First-principles data

crystal	case	theory	remark	minimum interatomic distance between N of the adsorbed molecule and Al of the substrate surface [Å]	minimum interatomic distance between Hf of the adsorbed molecule and Ni of the substrate surface [Å]	minimum interatomic distance between Hf of the adsorbed molecule and Al of the substrate surface [Å]	maximum relative elongation of the molecule's Hf–N bonds on adsorption [%]	net Bader charge on the adsorbed molecule [e]
clean NiAl(110)	(cyclopentadienyl)tris(dimethylamido)hafnium adsorbed, 0.92 nm² cell	r2SCAN+rVV10	crowded by its periodic images	2.00	3.01	3.26	17	-0.50